Calculated properties

| Compound | Space group | Case | Method | Remark | Result |
|---|---|---|---|---|---|
| β-Si<sub>3</sub>N<sub>4</sub>(10-10) surface with 4.5 NH<sub>2</sub> groups and 4.5 NH groups per nm² | - | etch step (*N)3Si(NH2) + HCl(g) → (*N)2SiCl(NH2) + *NH (HCl breaking the Si-N back bond), simulation box with 1.32 nm² in-plane area | HSE06-D3(BJ)//r2SCAN+rVV10 with a ωB97M-V cluster correction | r2SCAN+rVV10 missed its lab check on barriers; a higher saddle may lie on the way; the saddle covers only a later part of the step | TS energy relative to isolated reactants 0.83 eV |
| c-Si | - | In–Te complex (In<sub>Si</sub>–Te<sub>Si</sub>), energetically preferred configuration in each charge state | DD-r2SCAN | - | V<sub>rel</sub> (q = 0) 22.7 Å3; dE_f/dε for biaxial strain in the (001) plane, tension positive, q = 0 -177 meV/%; minimum ∂E<sub>form</sub>/∂ε over orientations, uniaxial tension along [110] with lateral relaxation, charge state 0 -107 meV/%; strain sensitivity of the defect formation energy under [110] uniaxial tensile stress, signed maximum over orientations (q = 0) -59 meV/% |
| monoclinic HfO2 | P21/c | S on O's site next to Sc on Hf's site, charge 0, spin 1/2, on the O site with 3 Hf at a mean 2.08 Å, about C1 symmetry, nucleus: O with 4 Hf at 2.15 to 2.26 Å, 2.84 Å from the atom with the most spin | r2SCAN on HSE06 geometries | this charge is never the stable one; in a test radical the isotropic part was over 25% off the all-electron value | ¹⁷O Fermi contact term -18.6 MHz; ¹⁷O dipolar hyperfine coupling T (A∥ = a<sub>iso</sub> + 2T) -7.56 MHz |
| monoclinic Ga<sub>2</sub>O<sub>3</sub> | - | Sr dopant on a Ga site (Sr<sub>Ga</sub>), 6-coordinate Ga site, mean Ga–O bond length 2.00 Å, spin-only moments 1 μB (charge 0) and 0 μB (charge -1) | HSE06 | the same atoms are lower as another defect; the carrier changes its orbital on the way; the host also self-traps holes; such barriers missed their lab check, and real ones can be far lower | Marcus-theory energy barrier to hole capture, initial charge -1 0.01 eV |
| alpha-cristobalite SiO<sub>2</sub> (101) surface, single silanol coverage 4.9 /nm² | - | reaction O-Zr(NMe2)3* + O → O-Zr(NMe2)2(NMeCH2)* + OH (hydrogen abstraction by a radical; following O-H* + Zr(NMe2)4 → O-Zr(NMe2)3* + HNMe2; the grafted Zr is bonded to one O and one OH of the surface), slab model with a 1.63 nm² lateral cell | HSE06-D3(BJ)//r2SCAN+rVV10 | not checked against measurements; other bonds change too; the starting surface has a lower form | E<sub>rxn</sub> (separated products vs. separated reactants) -1.07 eV |
| 3C-SiC | F-43m | interstitial C, net spin 0 μB at charge +2 and 1 μB at charge +1 | DD-r2SCAN | a lower electronic state was found; such values missed their lab check | vertical emission energy for radiative capture of an electron by the defect in charge state +2 0.88 eV; E<sub>abs</sub> for electron photoemission to the conduction band from q = +1 (vertical) 2.02 eV; vertical emission energy for radiative hole capture at charge state +1 0.58 eV; vertical optical ionization energy, hole to the valence band, initial charge state +2 1.73 eV |
| wurtzite GaN | P6<sub>3</sub>mc, #186 | Be–Ca complex (Be<sub>Ga</sub>–Ca<sub>Ga</sub>), charge -1, spin 1/2, about C1 symmetry, nucleus: Ga with 4 N at 1.92 to 1.96 Å, 1.96 Å from the atom with the most spin | DD-PBE0 on HSE06 geometries | the sign means little, as η is near 1 | nuclear quadrupole coupling constant (NQCC) of gallium-69 -12.5 MHz |
| Al<sub>2</sub>SbAs | P-4m2, #115 | Cu dopant on an Al site (Cu<sub>Al</sub>), chemically ordered alloy, elemental reservoirs (Δμ<sub>i</sub> = 0 for all species) | HSE06 | not checked against measurements | defect formation energy E^f for a mid-gap Fermi level 1.77 eV; favoured charge state with the Fermi energy at the middle of the band gap -1 e; formation energy at the VBM for charge state 0 2.07 eV; formation energy at the VBM for charge state -1 2.44 eV; formation energy at the VBM for charge state -2 3.41 eV |
| the reaction CH2CO* → CH2* + CO* on Si-terminated MnP-type RhSi(011) (axes b < a < c) precovered with 15.2 Si per nm² | - | 1.58 nm² cell | optB88-vdW//rev-vdW-DF2 | the same calculation in rev-vdW-DF2 missed its lab check on clean surfaces' barriers | activation barrier relative to the adsorbed reactant 1.88 eV; E<sub>TS</sub> − E(gas-phase reactant) -0.08 eV |
| amorphous indium gallium zinc oxide with an atomic ratio of In:Ga:Zn = 3:1:2 | - | In atom (with a share of the trapped electrons; neighbours O at 2.12, 2.23, 2.33, 2.47 and 2.53 Å; nearest metal In at 3.02 Å; 4.18 Å from the defect) at interstitial H (charge -1; as a hydroxyl; nearest metals Zn at 2.4 Å, Zn at 2.5 Å, Ga at 2.9 Å, Ga at 3.2 Å and In at 3.3 Å) | HSE06 ΔSCF on r2SCAN geometries | not checked against measurements; a learned potential made the glass; it may ionize in a larger cell; metals trap two of the electrons, and in HSE06 such forms are almost never as stable as charge +1; includes a lasting rearrangement of the glass; without the cell's charged background, about 0.2 eV higher per unit of positive charge | XPS chemical shift ΔE<sub>b</sub> of the In 3d level relative to its mean in the defect-free film -0.84 eV |
| clean Ir(111) surface | - | band of the skeletal bend at N bonded to two C and two Ir (mixed with the rock of CH3 bonded to N; the highest in wavenumber of 3 such; one mode per cell) at the reacting site after the step Hf(NMe2)4 → Hf(NMe2)3* + NMe2*, computational cell 1.0 nm² in area | r2SCAN+rVV10 | such values missed their lab check in r2SCAN+rVV10; the product may have lower forms | harm. freq. 535 cm^-1; vibrational wavenumber in the harmonic approximation with hydrogen exchanged for deuterium 457 cm^-1 |
| ZnS (wurtzite), Mg content 33.3% of cation sites | - | σ = 0, single SQS configuration, Zn<sub>32</sub>Mg<sub>16</sub>S<sub>48</sub> | r2SCAN+rVV10 | - | cell volume per cation 40.77 Å3; ratio of the c to the a lattice parameter 1.631; average internal parameter u 0.3757 |
| CuAl<sub>2</sub> | I4/mcm, #140 | cleavage fracture on (100) planes, C16 structure, cut through one atomic plane with its atoms split between the two sides, Al-terminated on both sides | r²SCAN | this cut was chosen for its relaxed work, and a flat one may break fewer bonds | decohesion stress at 1.05 Å opening without atomic relaxation 16.5 GPa; decohesion stress at 1.4 Å opening without atomic relaxation 12.1 GPa; decohesion stress at 1.9 Å opening without atomic relaxation 6.94 GPa; decohesion stress at 2.6 Å opening without atomic relaxation 3.43 GPa; decohesion stress at 3.6 Å opening without atomic relaxation 1.46 GPa |
| a single Mn adatom on Cu(110) under 1.5% of biaxial tension | - | - | r2SCAN+rVV10 | - | energy change when the adatom swaps with a surface atom -0.168 eV |
| VSi<sub>2</sub> | P6<sub>2</sub>22, #180 | freestanding 0.82-nm-diameter nanowire oriented along the [0001] direction, 27 atoms/cell, cell formula V<sub>9</sub>Si<sub>18</sub> | PBEsol on rescaled r2SCAN geometries | not checked against measurements | E − E<sub>bulk</sub> per atom at 0 K 0.937 eV atom⁻¹; surface excess energy based on nominal area at 0 K 2.48 J/m^2 |
| α-Al<sub>2</sub>O<sub>3</sub> | - | Li dopant on an Al site (Li<sub>Al</sub>), charge -1, spin 1/2, about C1 symmetry, nucleus: Al with 6 O at 1.83 to 1.97 Å, 1.87 Å from the atom with the most spin | r2SCAN on HSE06 geometries | the isotropic part lacks core polarization | isotropic hyperfine parameter a for ²⁷Al -22.2 MHz; ²⁷Al anisotropic hyperfine constant b (A∥ = a + 2b) 0.91 MHz |